First-principles data

| Crystal | Space group | Case | Method | Remark | Result |
|---|---|---|---|---|---|
| one He atom on free-standing monolayer 1H-MoS2 with two neighbouring S vacancies in the upper face | - | at the saddle point for passage through the sheet | r2SCAN+rVV10 | - | highest harmonic vibrational frequency of the guest (sheet fixed) 990 cm⁻¹; harmonic vib. freq. of the guest (2nd highest, frozen host) 831 cm⁻¹; imaginary frequency along the reaction coordinate with the sheet fixed 227 cm⁻¹ |
| single ruthenium adatom on Mo(110) whose surface layer is a quarter Sb | - | - | transition-state theory on r2SCAN+rVV10 | not checked against measurements; the adatom is partly embedded, or the surface buckles under it; the added element's arrangement is assumed | rate constant k_hop(25 °C) per path, easiest direction 8.7e-07 s⁻¹; rate constant k_hop(100 °C) per path, easiest direction 0.0043 s⁻¹; rate constant k_hop(250 °C) per path, easiest direction 68 s⁻¹; rate constant k_hop(400 °C) per path, easiest direction 14000 s⁻¹ |
| CHCCHC(ads) → CCHCC(ads) + H(ads) on the Ir(211) surface | - | - | optB88-vdW//rev-vdW-DF2 | not checked against measurements | ΔE_rxn (species adsorbed separately) 0.19 eV |
| bare Ru(0001) | - | reaction Ru(cymene)(chd) → C16H21Ru* + H* (by C-H scission; Ru(cymene)(chd) = (1,3-cyclohexadiene)(p-cymene)ruthenium) at a full inhibitor layer of aniline (bound by aniline → C6H6N* + ½ H2; 1.9 per nm²), less one molecule per cell,, 1.57 nm² cell | r2SCAN+rVV10 | - | Bader charge of the reacting Ru atom at the transition state 0.09 e; Bader charge of the reacting C atom at the transition state -0.29 e; Bader charge of the reacting H atom at the transition state -0.04 e |
| MoP | P-6m2 | free-standing (0001) slab, 3.02 nm thick,, 19-atomic-layer slab, Mo termination on both surfaces, 300 K, current ∥ [11-20] | PBEsol + non-self-consistent spin-orbit coupling on rescaled r2SCAN geometries | not checked against measurements | ballistic conductance per width G/W at -0.2 eV relative to the Fermi level 23.0 G₀/nm; ballistic conductance per width G/W at -0.1 eV relative to the Fermi level 24.3 G₀/nm; ballistic conductance per width G/W at +0.1 eV relative to the Fermi level 21.7 G₀/nm; ballistic conductance per width G/W at +0.2 eV relative to the Fermi level 21.0 G₀/nm |
| splitting of chemisorbed CH3CCH into adsorbed CH3CC and a hydrogen adatom on Al-terminated Al3Ta(110) | - | - | optB88-vdW//rev-vdW-DF2 | not checked against measurements | ΔE_rxn (species adsorbed separately) 0.61 eV |
| amorphous SiO2 with 4.1 OH/nm² | - | reaction [C4H12NSi]* + Mo(PhEt)2 → [C4H12NSi]Mo(PhEt)* + PhEt (Mo(PhEt)2 = bis(ethylbenzene)molybdenum) at a full inhibitor layer of bis(dimethylamino)dimethylsilane (bound by SiMe2(NMe2)2 + H* → SiC4H12N* + C2H7N; 2.1 per nm²), A = 1.45 nm² per cell | HSE06-D3(BJ)//r2SCAN+rVV10 | not checked against measurements; one patch of a glass that a learned potential made; the slab has a lower form | ΔE_r for non-interacting reactants going to non-interacting products 1.75 eV |
| reaction Co(CO)* → Co* + CO* on Si-terminated CoSi2(111) precovered with 2.7 Co per nm² | - | in-plane cell area 1.12 nm² | harmonic transition-state theory on rev-vdW-DF2 | this method missed its lab check on clean surfaces' barriers; only an estimate, as no saddle converged | log10 of the forward rate coefficient in s⁻¹ at 200 °C 2.1; log10 of the forward rate coefficient in s⁻¹ at 300 °C 3.8; log10 of the forward rate coefficient in s⁻¹ at 400 °C 5.0 |
| RhCl3(ad) + SiH3(ad) → RhCl2(ad) + SiH3Cl(ad) on RhSi(011) (MnP prototype, Si termination, b < a < c) | - | - | optB88-vdW//rev-vdW-DF2 | this method puts whole depositions too far uphill | ΔE_rxn (species adsorbed separately) 0.30 eV |
| Cl/Si(100)-(2×1) with Cl-Si-Si-Cl dimers | - | etch step (*Si)2(*SiCl)SiCl + NH3(g) → (*Si)2(*SiCl)Si(NH2) + HCl(g) (NH3 replacing Cl), simulation cell of 1.18 nm² | r2SCAN+rVV10 | not checked against measurements | reactant adsorption energy (negative if bound) -0.16 eV; ΣE(isolated products) − ΣE(isolated reactants) 0.39 eV; adsorbed product complex energy with respect to the isolated reactants 0.19 eV; desorption energy E_des of the volatile product 0.20 eV |
| HCl on unpassivated, bare Cu(110) | - | molecular adsorption, coverage 0.93 nm⁻² | r2SCAN+rVV10 | at best metastable, as a reacted form is lower in r2SCAN+rVV10 | closest bonding distance of adsorbate Cl to surface Cu 2.48 angstrom; maximum adsorption-induced Cl–H bond length change 0.079 angstrom |
| amorphous SiBCN with 8 at.% H (Si28B24N54C8H10 model) | - | reaction B-N + H2 → B-H + H-N of one molecule with one B-N bond, for one 1.49 Å bond taken as typical, between an attacked B with 2 N and 1 C nearest neighbours and a leaving N with 1 B and 2 Si at 104° and 129° to the bond | rev-vdW-DF2 on r2SCAN+rVV10 geometries | barely checked against measurements; the glass is a bond-switching model; other bonds change too; this glass's gap and easiest reactions may be those of defects; probably about 0.2 eV too low, to judge by coupled cluster on molecules | energy of the activated complex relative to the free gas and the bare glass 1.73 eV; activation barrier ΔE‡ referenced to the molecule's most stable precursor state at the bond 1.92 eV |